CoGaAl2 [Cmcm] by r²SCAN => elastic Debye temperature 461.8 K
PbAuF5 [P-1] by HSE => elastic Debye temperature 136.0 K
IrC6N6H3 [P-31m] by GGA-PBEsol => elastic Debye temperature 420.1 K
ZrB [Pnma] by GGA-PBEsol => elastic Debye temperature 649.2 K
RbYbSe2 [P63/mmc] by GGA-PBEsol => elastic Debye temperature 220.5 K
Ti3MoPb2 [Cmmm] by GGA-PBEsol => elastic Debye temperature 290.4 K
Ti3SnN [Cmcm] by r²SCAN => elastic Debye temperature 453.2 K
KLaS2 [R-3m] by GGA-PBEsol => elastic Debye temperature 280.7 K
Ta5Pb [Cmmm] by GGA-PBEsol => elastic Debye temperature 250.8 K
Pt2CuZn [I4/mmm] by GGA-PBEsol => elastic Debye temperature 293.2 K
LuScGe2O7 [C2] by GGA-PBEsol => elastic Debye temperature 420.4 K
V2CrCu [P4/mmm] by GGA-PBEsol => elastic Debye temperature 442.8 K